Simulation summary

| compound | symmetry | system | experiment | functional | remark | result |
|---|---|---|---|---|---|---|
| tantalum vanadium carbide Ta<sub>4</sub>VC<sub>5</sub> | C2/m | at 6 gigapascals | - | r²SCAN | - | lattice constant a 10.32 Å; lattice constant b 3.106 Å; lattice constant c 7.610 Å; density 13.05 g/cm³; mean distance to the nearest neighbour 2.155 Å; shortest distance from V to its first shell of neighbours 2.171 Å |
| Cs5Cl4I | P4/mmm | - | - | PBE | - | lattice constant a 10.22 Å; lattice constant c 4.410 Å; density 3.366 g/cm³; mean distance to the nearest neighbour 3.570 Å |
| chromium manganese telluride Cr<sub>3</sub>MnTe<sub>4</sub> | P2/m | - | - | PBEsol | doubtful | lattice constant a 5.929 Å |
| titanium tin selenide TiSnSe<sub>4</sub> | - | freestanding sheet | - | PBEsol | - | lattice constant a 3.583 Å; lattice constant b 6.513 Å; mean distance to the nearest neighbour 2.583 Å; height between the outermost atoms 3.149 Å |
| In2PAs | R3m | - | - | PBE | - | lattice constant a 4.292 Å; lattice constant c 21.05 Å; density 4.976 g/cm³; mean distance to the nearest neighbour 2.607 Å |
| Ni<sub>8</sub>GeSi<sub>3</sub> | Pm | ε_[001] = -2.4%, uniaxial | - | PBE | - | lattice constant a 5.174 Å; lattice constant b 3.759 Å; lattice constant c 6.950 Å; density 7.695 g/cm³; mean distance to the nearest neighbour 2.308 Å; shortest distance from Ni to its first shell of neighbours 2.248 Å |
| Mn<sub>2</sub>Fe<sub>2</sub>Co intermetallic | Cm | - | - | PBEsol | - | lattice constant a 8.067 Å; lattice constant b 2.415 Å; lattice constant c 5.955 Å; density 9.192 g/cm³; mean distance to the nearest neighbour 2.413 Å; β of the conventional cell 119.1 ° |
| CuSbBr<sub>4</sub> | P2/m | at 4 gigapascals | - | LDA | - | lattice constant a 5.936 Å; lattice constant b 3.743 Å; lattice constant c 6.504 Å; density 5.807 g/cm³; mean distance to the nearest neighbour 2.548 Å; shortest distance from Cu to its first shell of neighbours 2.498 Å |
| SnCs<sub>2</sub>ClI<sub>5</sub> | I4mm | at 4 gigapascals | - | PBE | - | lattice constant a 7.798 Å; lattice constant c 10.83 Å; density 5.320 g/cm³; mean distance to the nearest neighbour 2.991 Å; shortest distance from Cs to its first shell of neighbours 3.862 Å; longest distance from Cs to its first shell of neighbours 3.902 Å |
| PtNi3Ge2Si2 | Pm | at 3 GPa | - | PBE | - | lattice constant a 5.358 Å; lattice constant b 3.476 Å; lattice constant c 5.815 Å; density 8.780 g/cm³; mean distance to the nearest neighbour 2.342 Å; shortest distance from Pt to its first shell of neighbours 2.365 Å |
| ZnCdSeTe | R3m | +0.8% (0001) biaxial strain | - | PBE | - | lattice constant a 4.403 Å; lattice constant c 21.24 Å; density 5.368 g/cm³; mean distance to the nearest neighbour 2.585 Å; shortest distance from Te to its first shell of neighbours 2.686 Å; longest distance from Te to its first shell of neighbours 2.847 Å |
| Li<sub>3</sub>Ag<sub>3</sub>Sn<sub>2</sub> intermetallic | Pmm2 | +2% (001) biaxial strain | - | PBEsol | - | lattice constant a 4.790 Å; lattice constant b 6.087 Å; lattice constant c 4.872 Å; density 6.803 g/cm³; mean distance to the nearest neighbour 2.821 Å; shortest distance from Li to its first shell of neighbours 2.797 Å |
| epsilon-cobalt monosilicide | - | - | a = 4.443 Å (FeSi type (B20)), density 6.5 g/cm³ (B20) | r²SCAN | - | lattice constant a 4.383 Å; density 6.864 g/cm³; mean distance to the nearest neighbour 2.294 Å; shortest distance from Co to its first shell of neighbours 2.294 Å; longest distance from Co to its first shell of neighbours 2.696 Å |
| Zr<sub>2</sub>CN | C2/m | ε_[010] = -2.4%, uniaxial | - | LDA | - | lattice constant a 12.26 Å; lattice constant b 3.130 Å; lattice constant c 7.812 Å; density 7.256 g/cm³; mean distance to the nearest neighbour 2.254 Å; shortest distance from C to its first shell of neighbours 2.242 Å |
| Zn2As3I | C2/c | -1.5% uniaxial strain along [010] | - | PBE | - | lattice constant a 8.124 Å; lattice constant b 9.230 Å; lattice constant c 7.838 Å; density 5.535 g/cm³; mean distance to the nearest neighbour 2.531 Å; shortest distance from As to its first shell of neighbours 2.452 Å |
| tungsten rhenium oxide WReO<sub>6</sub> | P4/mmm | at 9 gigapascals | - | PBEsol | - | lattice constant a 5.287 Å; lattice constant c 3.737 Å; density 7.409 g/cm³; mean distance to the nearest neighbour 1.856 Å; shortest distance from O to its first shell of neighbours 1.849 Å; longest distance from O to its first shell of neighbours 1.890 Å |